Computed values

B6P2AsSb3 in P3m1
functional: DFT-PBEsol
formation energy from the elements: 0.16 eV atom⁻¹

ordered Cd$_{0.25}$Zn$_{0.75}$Se in Amm2
functional: DFT-r2SCAN
formation energy from the elements: -0.76 eV atom⁻¹